Within PBEsol, Ti diffusion along the coincidence interface of Ir(111) with Ti-terminated TiN(111) (matched at 16:13 surface cells, rotated by 13.9°, TiN strained by 0.8% and 0.8%) (remark: the same calculation in r2SCAN missed its lab check; an idealized interface; metastable, as the host can rebuild around the defect) is found to have a relative energy of the substitutional Ti–vacancy pair on Ir sites, referenced to the most stable Ti state there of 1.49 eV.